DFT results

HSE06 hybrid DFT predicts that the (10-10) surface plane of MnTaGe (P-62m) (11.1 Å thick film) has a computed band gap Eg of 0.00 eV.

r2SCAN meta-GGA gives the (0001) surface plane of RuBa3N3 (P63/m) (5.5 Å thick film) a computed band gap Eg of 0.00 eV.